Calculated properties

At the r²SCAN level, FeCoZnSi [P4/mmm, No. 123] (periodic 1/1 multilayer) shows a calculated band gap E_g of 0.00 eV.
At the PBEsol level, Ni2GaSiGe2 [P1] shows a formation energy per atom of -0.33 eV per atom.
According to PBEsol, ordered TiSe₀.₅S₀.₅ [P6̄m2, No. 187] (periodic 4/4 multilayer) has a calculated band gap E_g of 0.00 eV.
According to PBEsol, ScAu [Pmma, No. 51] has a N(E) within ~0.4 eV of E_F of 0.822 states/eV per atom.
At the r²SCAN level, SrCuGaN [P4/nmm, No. 129] shows a lattice constant a of 3.781 Å, a c-axis lattice parameter of 9.599 Å, a theoretical density of 5.685 g/cm^3, a mean NN distance of 2.186 Å and an average nearest-neighbor distance for gallium atoms of 1.828 Å.
According to PBEsol, Mo₂IrPt₅ [Amm2, No. 38] has a calculated band gap E_g of 0.00 eV.
At the MACE-MPA-0 (machine-learned potential) level, Ti2TaNb [Pmm2] (1 + 1 superlattice) shows a highest zone-center phonon frequency of the computed cell of 211.0 cm-1.
At the r²SCAN level, Ta₆FeRu [C2/m, No. 12] (periodic 2/2 multilayer) shows a volume per atom of 16.4 Å³ per atom.